Computed values

At the GGA-PBEsol level, LaAuSi2 in No. 166 shows a direction-averaged ρλ of 43.41 10⁻¹⁶ Ω m², a (ρλ)_ab of 42.21 10⁻¹⁶ Ω m², an out-of-plane (c-axis) ρλ product of 46.03 10⁻¹⁶ Ω m², a Poisson's ratio νH in the Hill approximation of 0.313, a speed of sound (longitudinal, polycrystalline) of 4.450 km s⁻¹ and a transverse acoustic velocity vT in polycrystalline form of 2.321 km s⁻¹. According to DFT-LDA, RhAlI6 in No. 5 has a conduction-band effective mass of 0.76 m₀. At the GGA-PBEsol level, MgZn4S3Te2 in No. 44 (-2% strain applied along the [100] axis) (remark: doubtful) shows an ε(0) of 9.8. According to r2SCAN meta-GGA, Na2ZnSiS2Se2 in No. 42 ((010) plane strained biaxially by +2.4%, remaining dimensions unchanged) (remark: without LO-TO splitting) has a maximum zone-center phonon frequency (no LO-TO splitting) of 470 cm⁻¹. According to GGA-PBEsol, 27R-silicon carbide (+3% strain applied along the [1-100] axis) has a lowest optical-branch frequency at the BZ center (negative for an imaginary mode) of 96.79 cm⁻¹. At the r2SCAN meta-GGA level, Ga9NAs8 in No. 157 ((10-10) plane strained biaxially by +2.4%, remaining dimensions unchanged) shows an energy relative to the unstrained structure of 13.66 meV/atom and an average in-plane normal stress (+ tensile, − compressive) of 4.115 GPa. According to mBEEF, Ni2CuAl3 in No. 164 has a cell volume per atom of 11.9 Å^3/atom. At the r2SCAN meta-GGA level, KAs4O6I in No. 191 shows a lowest optical-branch frequency at the BZ center (negative for an imaginary mode) of 42.39 cm⁻¹, a κl,avg (300 K) of 3.433 W/(m·K), a lattice contribution to the thermal conductivity normal to the c axis at 300 K of 4.942 W/(m·K), a c-axis component of the lattice thermal conductivity tensor at 300 K of 0.417 W/(m·K) and a directionally averaged lattice thermal conductivity at 300 K without isotope scattering of 3.436 W/(m·K).